Calculated properties

| Formula | Case | Theory | Remark | Harmonic normal-mode frequency [1/cm] |
|---|---|---|---|---|
| a-SiO2 terminated by OH at an areal density of 4.1 nm⁻² | band of the Hf-Cl stretch of Cl bonded to Hf (mixed with the torsion of OH bonded to Si; one mode per cell) at the reacting site before the step O-H* + O-HfCl3* → (O)2HfCl2* + HCl (earlier: HfCl4 binds at O-H and loses Cl as HCl), cell area 1.5 nm² | r2SCAN+rVV10 | such values missed their lab check in r2SCAN+rVV10; one small patch, and a learned potential made the glass; less sure, as it couples to atoms that were held | 393 |